First-principles data

PBEsol predicts that Ta at the Σ3 (111)[1-10] STGB of Mo (bcc) (1.45 solute atoms per nm²) (remark: the same calculation in r2SCAN missed its lab check; the solute's site lies off the boundary plane) has a segregation energy at the most favorable segregation site, referenced to the lowest-energy bulk Mo site (negative means segregation is favorable) of 0.03 eV.